DFT results

We ran r2SCAN meta-GGA on hexagonal tantalum mononitride (#187) (WC structure, uniaxial tensile stress along [0001] superimposed on a constant 2 GPa hydrostatic tension, stress and strain measured from the hydrostatically prestressed state) (remark: past the first instability in r2SCAN) and found that its strain enthalpy (at 17.5% tensile strain) is 624.7 meV/atom, its strain enthalpy (at 20% tensile strain) is 785.6 meV/atom, its strain enthalpy (at 22.5% tensile strain) is 957.0 meV/atom, its strain enthalpy (at 25% tensile strain) is 1137.0 meV/atom, its strain enthalpy (at 27.5% tensile strain) is 1323.5 meV/atom and its strain enthalpy (at 30% tensile strain) is 1514.6 meV/atom.
We ran RPBE//r2SCAN+rVV10 on the ligand transfer O* + COCl2 → O-COCl* + Cl*, which hands Cl to a top Hf atom (originally bonded to 5 O) on clean surface of amorphous HfO2 (1.19 nm^2 surface supercell) (remark: not checked against measurements; one patch of a glass that a learned potential made) and found that its adsorption energy before reaction (negative if bound) is 0.01 eV, its reaction energy (from the separated reactants to the product) is -1.96 eV and its reaction energy (from the separated reactants to the product, at the best site found) is -2.35 eV.
We ran LAK + Boltzmann transport with a constant mean free path on tetragonal CuPSiZr (#129) (relaxed using the r2SCAN functional) (remark: not checked against measurements) and found that its transverse orbital magnetoresistance Δρ/ρ (averaged over three axes, with field times mean free path at 100 T nm) is 2.7 %, its transverse orbital magnetoresistance Δρ/ρ (averaged over three axes, with field times mean free path at 1000 T nm) is 100 %, its longitudinal orbital magnetoresistance Δρ/ρ (averaged over three axes, with field times mean free path at 100 T nm) is 1.6 % and its longitudinal orbital magnetoresistance Δρ/ρ (averaged over three axes, with field times mean free path at 1000 T nm) is 52 %.
When gaseous Mo(NtBu)F2 (name: (tert-butylimido)difluoromolybdenum) is calculated with ωB97M-V//ωB97X-D3(BJ), the Mo 4d share of the orbital emptied by vertical ionization is 80 %, the F 2p share of the orbital emptied by vertical ionization is 17 % and the root-mean-square radius of the orbital emptied by vertical ionization is 1.2 Å.